Simulation summary

- C (Fd-3m), Nb on C's site, charge -1, spin 1, about Td symmetry, nucleus: C with 4 C at 1.53 to 1.55 Å, 4.38 Å from the atom with the most spin, mean of 12 alike: PBEsol on HSE06 geometries isotropic ¹³C hyperfine coupling a 3.53 MHz, axial ¹³C hyperfine coupling b (A∥ = a + 2b) 0.22 MHz, net spin on the atom (in its Voronoi cell) 0.002 electrons
- Si(100)-(2×1), with one H on each dimer atom, after adding 5.1 HF per nm², one impact of a neutral 25 eV Ar atom, incident along the normal, on a line that passes 1.55 Å from F 0.4 Å above the top and 1.44 Å from Si 0.5 Å below the top, slab at 0 K: r2SCAN molecular dynamics (remark: one trajectory, not a mean) kinetic energy of the atoms that stay (at the run's end, after 437 fs) 9.20 eV, gain in potential energy (at the run's end, after 437 fs) 8.38 eV, energy carried off by the damping that stands for the surrounding solid (at the run's end, after 437 fs) 5.67 eV
- Mo(110)-(2×1)-O with O in threefold hollows at half-monolayer coverage, band of the rock of CH3 bonded to Si (mixed with the antisymmetric Si-C stretch of CH3 bonded to Si; the 3rd highest in wavenumber of 3 such; 3 modes per cell) at the reacting site after the step SiMe3(NMe2) → SiMe3* + NMe2*, 1.1 nm² supercell: rev-vdW-DF2 (remark: such values missed their lab check in r2SCAN+rVV10; the product may have lower forms) harmonic wavenumber (intensity-weighted mean) 665 cm-1
- reactant complex of the gas-phase ligand exchange Ti(N(CH3)2)3Cp + AlCl3 → Ti(N(CH3)2)3Cl + AlCpCl2, S = 0: ωB97X-D3(BJ) entropy at 298 K and 1 bar relative to the separated reactants -215.7 J/(mol K), N-Al distance (additional bond between the two reactants) 1.94 Å, N-Al Mayer bond order (additional bond between the two reactants) 0.66, total Hirshfeld charge on the first reactant's atoms 0.36 e
- interstitial Ga near the a-HfO₂/a-InGaZn₄O₇ interface, 1.0 Å into the amorphous InGaZn4O7 from interface 2, bonded to 5 O at charge +3, Fermi level at the VBM of amorphous InGaZn4O7, against α-Ga: HSE06 (remark: one site in one model; includes a wider rearrangement of the stack; the defect moves or rebonds away from this site; not converged with the cell's size; a hybrid's energy for a metal is a doubtful reference; not checked against measurements) formation energy (charge +3) -9.76 eV
- unmodified platinum (111), ordered monolayer of the alkyne C8H6 (R-C≡CH → RCC* + ½ H2, R = phenyl), molecular coverage 5 nm⁻², 2 per periodic cell: r2SCAN+rVV10 on rev-vdW-DF2 geometries (remark: this kind of calculation missed its lab check; such changes were mostly too negative; includes a rearrangement of the surface) change in work function on coating -2.56 eV
- the aqueous cleavage of the Si-O bond of Si(OH)3-OGe(OH)3 (a cluster model of SiGe's oxide) by H2PO4⁻, 3 further explicit waters, etchant at 1 mol/L, associative path: PBE0-D3(BJ)/SMD//B3LYP-D4 (remark: this method missed its lab check) Gibbs energy of the reactant complex relative to the separated reactants (25 °C) -16.7 kJ/mol, Gibbs energy of the first transition state relative to the separated reactants (Si-O forms, 25 °C) 26.3 kJ/mol, Gibbs energy of the intermediate relative to the separated reactants (adduct, 25 °C) 17.7 kJ/mol, Gibbs energy of the second transition state relative to the separated reactants (Si-O breaks and 2 H transfers, 25 °C) 49.4 kJ/mol, Gibbs energy of the product complex relative to the separated reactants (25 °C) -11.3 kJ/mol
- a single Rh adatom on bare hexagonal La2O3(0001), unreacted with the surface: rev-vdW-DF2 (remark: the same calculation in r2SCAN+rVV10 missed its lab check) binding energy against the free atom (positive if bound) 2.67 eV
- a Si dangling bond (backed by three Si) near the interface of HfSiO4 on Si(001), 0.6 Å into the Si from interface 1, the upper (001) face of Si against HfSiO4, total charge 0, reaction: among the atoms of Si• + HCl, a step that breaks Cl-H and forms Si-H: RPBE (remark: one path at one site in one model; a more direct path may be much lower; not checked against measurements) energy of the transition state relative to the neutral dangling bond alone and HCl in the gas 1.34 eV
- wet-etch step in which aqueous HF₂⁻ breaks the Ti-O bond of the TiO₂ cluster model Ti(OH)₃-OTi(OH)₃, microsolvated by 3 extra waters, 1 mol/L etchant, metal binds the entering ligand first: LC-ωPBE-D3(BJ)/SMD//B3LYP-D4 (remark: this method missed its lab check; includes the metal's uptake of water; the metal may hold too few waters; forms with a further bridge, which can be much lower, were left out) Gibbs energy of the product complex relative to the separated reactants (25 °C) -15.8 kJ/mol
- bilayer with PtSe₂ below and ZrSSe above, AbC AcB stacking, ZrSSe layered Se-Zr-S from the bottom, stacking listed bottom to top, anions in uppercase, layers strained to a common in-plane lattice constant: HSE06 on r2SCAN+rVV10 geometries (remark: not checked against measurements) valence band maximum relative to the vacuum above (at Γ) -5.983 eV, share of the valence band maximum on layer 1 from the bottom 99 %, share of the valence band maximum on layer 2 from the bottom 1 %, conduction band minimum relative to the vacuum above (at M) -5.005 eV, share of the conduction band minimum on layer 1 from the bottom 1 %, share of the conduction band minimum on layer 2 from the bottom 99 %
- Ti at the W Σ3 (112) symmetric tilt GB with [11̄0] tilt axis (bcc), 1 solute atom per 0.74 nm²: RPBE (remark: the same calculation in r2SCAN missed its lab check) segregation energy from a substitutional site in bulk W (negative if bound) (most stable site) 0.17 eV
- alpha-quartz silicon(IV) oxide, Hf_{Si}–Naᵢ, charge 0, spin 1/2, about C1 symmetry, nucleus: O with 2 Si at 1.62 to 1.63 Å, 3.39 Å from the atom with the most spin: r2SCAN on HSE06 geometries (remark: this charge is never the stable one; in a test radical the isotropic part was over 25% off the all-electron value) isotropic ¹⁷O hyperfine coupling a -19.8 MHz, axial ¹⁷O hyperfine coupling b (A∥ = a + 2b) -1.85 MHz
- pristine GaAs (110) facet, Cl atom (bonded to B; Cl-B 1.90 Å; one of 2 alike) of intact adsorbed BCl3, surface concentration Γ = 0.74 nm⁻²: HSE06 ΔSCF on r2SCAN+rVV10 geometries (remark: not checked against measurements) core-level Cl 2p3/2 binding-energy shift (relative to Cl bonded to B in gaseous BCl3) -2.66 eV
- ZrO₂ + 6.25 at.% Ba (cation basis), orthorhombic Pbca, antipolar, with 3.12% of O sites empty to balance the dopant charge, polar-phase (111) in-plane lattice, ε∥ = -2%, this phase in its lowest-energy epitaxial orientation, single quasirandom Zr₃₀Ba₂O₆₂ supercell: r2SCAN (remark: not checked against measurements) energy relative to the polar Pca21 film -30.9 meV per formula unit
- β-Si₃N₄(0001) with 6.0 Si-H and 6.0 NH per nm², etch step (*N)2(*NH)SiH + HCl(g) → (*N)(*NH)SiHCl + *NH (HCl breaking the Si-N back bond (to *N)), 1.50 nm² supercell: rev-vdW-DF2//r2SCAN+rVV10 (remark: not checked against measurements) adsorption energy before reaction (negative if bound) -0.34 eV, reaction energy (from the separated reactants to the product) 0.78 eV, reaction energy (from the separated reactants to the product, at the best site found) 0.06 eV
- the reaction CH4* → CH3* + H* on Ru/Si-terminated CsCl-type RuSi(110) precovered with 8.2 CH3 per nm², 0.97 nm² cell: harmonic transition-state theory on optB88-vdW//rev-vdW-DF2 (remark: the same calculation in rev-vdW-DF2 missed its lab check on clean surfaces' barriers; the surface itself rearranges; the layer rearranges into a higher form than its reference, and a lower one may exist; the barrier may be too high, as the path starts above the reactants' lowest state) log10 of the backward rate constant in s⁻¹ (300 °C, per site at unit coverages) 8.2
- gaseous B(NMe2), name: (dimethylamido)boron: binary-encounter-Bethe (BEB) theory on G0W0 levels//ωB97X-D3(BJ) (remark: this method missed its lab check) peak total electron-impact ionization cross section 10.1 Å²
- disilicon dinitride oxide (Cmc2₁, No. 36), B_{Si}–B_{Si}, charge -1, spin 1/2, about C1 symmetry, nucleus: N with 1 B at 1.59 Å and 2 Si at 1.71 to 1.73 Å, 2.64 Å from the atom with the most spin: HSE06 principal ¹⁴N hyperfine value (smallest in size) 4.26 MHz, principal ¹⁴N hyperfine value (middle in size) 4.45 MHz, principal ¹⁴N hyperfine value (largest in size) 9.75 MHz, core-polarization part of the isotropic ¹⁴N hyperfine coupling -1.61 MHz
- theta-aluminum(III) oxide (C2/m, No. 12), F_{O}–F_{O}, charge -1, spin 1/2, on the O site with 3 Al at a mean 1.83 Å and the O site with 3 Al at a mean 1.79 Å, about C1 symmetry, nucleus: Al with 3 O at 1.79 to 1.85 Å and 1 Al at 2.46 Å, 2.46 Å from the atom with the most spin: r2SCAN on HSE06 geometries quadrupole coupling eQVzz/h of ²⁷Al 12.4 MHz, net spin on the atom (in its Voronoi cell) 0.153 electrons
- β-gallium sesquioxide (C2/m, No. 12), Ti_{Ga}–Hᵢ, charge +1, at a 6-fold site of Ga, C1 symmetry, local vibrational mode: the 2nd highest of 2, a bend or wag of H across its bond to O: r2SCAN harmonic wavenumber 1124 cm-1, harmonic wavenumber (¹⁸O in place of ¹⁶O at an O 0.98 Å from the defect's H) 1122 cm-1
- Ir(111) with a quarter monolayer of O adsorbed at fcc hollows in a (2×2) pattern, surface Ir atom (bonded to 9 Ir, and to P of the adsorbate; 1.0 Å below the adsorbate-free surface's top heavy atom) beside intact adsorbed PCl3, surface concentration Γ = 0.98 nm⁻²: RPBE ΔSCF on r2SCAN+rVV10 geometries (remark: its lab check passed, but had no case like this; at best metastable, as a reacted form is lower) core-level Ir 4f7/2 binding energy (from the Fermi level, calibrated to one measured line) 60.66 eV, core-level Ir 4f7/2 binding-energy shift (relative to the substrate's own line) -0.15 eV
- the reaction NiCp(NO)(g) + Al(CH3)3(g) → NiAl(s) + CpH(g) + CO(g) + 1/2 N2(g) + 2 CH4(g): optB88-vdW//rev-vdW-DF2 (remark: this method missed its lab check, putting depositions too far uphill) electronic reaction energy -2.88 eV, reaction free energy with each gas at 1 bar (200 °C) -4.32 eV, reaction free energy with each gas at 1 bar (300 °C) -4.60 eV, reaction free energy with each gas at 1 bar (400 °C) -4.88 eV
- polar orthorhombic (Pca21) ZrO2 with uncompensated vacancies on 1.56% of the O sites, (111) film at +2% biaxial strain, Zr32O63 cell, uniform polarization reversal with oxygen crossing the cation planes, through Pbcm: LDA (remark: not checked against measurements) switching barrier 144.6 meV per formula unit, energy of the reversed state relative to the start, with the dopants left in place -0.1 meV per formula unit, spontaneous polarization (half the charge switched along c) 68.5 μC/cm²